{"formula": "a-SiO2 (4.1 OH/nm²)", "case": "reaction O-H* + Ru(tmm)(CO)3 → O-Ru(CO)3(tmm·H)* (Ru(tmm)(CO)3 = tricarbonyl(trimethylenemethane)ruthenium) at a full inhibitor layer of trimethoxy(phenyl)silane (bound by SiPh(OMe)3 + H* → SiC8H11O2* + CH4O; 2.1 per nm²), in-plane cell area 1.45 nm², pressure of the gas 10 Pa", "xc": "transition-state theory on HSE06-D3(BJ)//r2SCAN+rVV10", "remark": "not checked against measurements; one patch of a glass that a learned potential made; the product can fall back, so it assumes a further step that takes 1 s; the slab has a lower form; with estimated vibrations", "log10(net TOF / s⁻¹) at 150 °C, without competing reactions": -18.0, "log10(net TOF / s⁻¹) at 250 °C, without competing reactions": -17.3, "log10(net TOF / s⁻¹) at 350 °C, without competing reactions": -16.8}
{"formula": "amorphous Si3N4 with 4.3 NH2 and 4.3 NH per nm²", "case": "reaction [C2H2N3]* + Mo(CO)6 → [C2H2N3]Mo(CO)5* + CO at a full inhibitor layer of 1,2,4-triazole (bound by triazole + NH2* → C2H2N3* + NH3; 3.4 per nm²), less one molecule per cell,, 1.16 nm² cell, gas at 10 Pa", "xc": "transition-state theory on r2SCAN+rVV10", "remark": "not checked against measurements; its edge-sharing tetrahedra may be unusually reactive; one patch of a glass that a learned potential made; the slab has a lower form; with estimated vibrations", "log10(net TOF / s⁻¹) at 150 °C, without competing reactions": -7.7, "log10(net TOF / s⁻¹) at 250 °C, without competing reactions": -6.2, "log10(net TOF / s⁻¹) at 350 °C, without competing reactions": -5.1}
{"formula": "bare ruthenium(0001)", "case": "reaction Ru(C6H6)(chd) → C12H13Ru* + H* (by C-H scission; Ru(C6H6)(chd) = (benzene)(1,3-cyclohexadiene)ruthenium) at a full inhibitor layer of acetic acid (bound by AcOH → C2H3O2* + ½ H2; 7.6 per nm²), in-plane cell area 1.57 nm², pressure of the gas 10 Pa", "xc": "transition-state theory on r2SCAN+rVV10", "remark": "not checked against measurements; from a constrained structure, not a true saddle; the final products' energy is unknown; the inhibitors move aside, over an unknown barrier; with estimated vibrations", "log10(net TOF / s⁻¹) at 150 °C, without competing reactions": -75.5, "log10(net TOF / s⁻¹) at 250 °C, without competing reactions": -61.3, "log10(net TOF / s⁻¹) at 350 °C, without competing reactions": -51.6}
{"formula": "amorphous HfO2 with 6.7 OH per nm², carrying the product of MoF6 → MoF5* + F* (with one of the surface's O pulled off it and onto the Mo in the product's settled form)", "case": "reaction MoOF5* + H2 → MoHF5(OH)*, 1.19 nm² cell, gas at 10 Pa", "xc": "transition-state theory on optB88-vdW//r2SCAN+rVV10", "remark": "not checked against measurements; one patch of a glass that a learned potential made; the precursor's own reaction is doubtful; the product can fall back, so it assumes a further step that takes 1 s; with estimated vibrations", "log10(net TOF / s⁻¹) at 150 °C, without competing reactions": -24.0, "log10(net TOF / s⁻¹) at 250 °C, without competing reactions": -21.3, "log10(net TOF / s⁻¹) at 350 °C, without competing reactions": -19.5, "log10(net TOF / s⁻¹) at 450 °C, without competing reactions": -18.2}
{"formula": "bare tungsten(110)", "case": "reaction Hf(NMe2)4 → C8H23HfN4* + H* (by C-H scission; Hf(NMe2)4 = tetrakis(dimethylamido)hafnium) at a full inhibitor layer of 1,3-dimethylimidazol-2-ylidene (bound by IMe → C5H7N2* + ½ H2; 3.4 per nm²), in-plane cell area 1.48 nm², pressure of the gas 10 Pa", "xc": "transition-state theory on optB88-vdW//r2SCAN+rVV10", "remark": "not checked against measurements; assumes that the H is carried off; with estimated vibrations", "log10(net TOF / s⁻¹) at 150 °C, without competing reactions": -14.7, "log10(net TOF / s⁻¹) at 250 °C, without competing reactions": -13.2, "log10(net TOF / s⁻¹) at 350 °C, without competing reactions": -12.1}
{"formula": "amorphous Al2O3 with 7.2 OH per nm²", "case": "reaction O-H* + MoCp2H2 → O-MoH2(C5H5)* + CpH (MoCp2H2 = bis(cyclopentadienyl)dihydridomolybdenum) at a full inhibitor layer of (dimethylamino)trimethylsilane (bound by SiMe3(NMe2) + H* → SiC3H9* + C2H7N; 2.7 per nm²), less one molecule per cell,, 1.11 nm² cell, gas at 10 Pa", "xc": "transition-state theory on ωB97M-V//r2SCAN+rVV10", "remark": "not checked against measurements; one patch of a glass that a learned potential made; the slab has a lower form; with estimated vibrations", "log10(net TOF / s⁻¹) at 150 °C, without competing reactions": -20.1, "log10(net TOF / s⁻¹) at 250 °C, without competing reactions": -16.4, "log10(net TOF / s⁻¹) at 350 °C, without competing reactions": -13.9}
{"formula": "bare TiN(100)", "case": "reaction [C4H9S]* + SiH2I2 → I* + [C4H9S]SiH2I at a full inhibitor layer of butanethiol (bound by BuSH → C4H9S* + ½ H2; 5.6 per nm²), 1.78 nm² cell, gas at 10 Pa", "xc": "transition-state theory on rev-vdW-DF2//r2SCAN+rVV10", "remark": "not checked against measurements; a higher saddle may lie on the way; an unconfirmed saddle; other bonds change too; the reference layer relaxed to a lower form; with estimated vibrations", "log10(net TOF / s⁻¹) at 250 °C, without competing reactions": -16.8, "log10(net TOF / s⁻¹) at 400 °C, without competing reactions": -13.0, "log10(net TOF / s⁻¹) at 550 °C, without competing reactions": -10.5}